Y₂ScAlO₆ (yttrium scandium aluminum oxide) in C2/m by SevenNet-0 (machine-learned potential) (remark: doubtful: the cell and its end members may not have kept one structure) => YScO₃–YAlO₃ mixing energy (Imma endmembers as reference) 14.85 meV per atom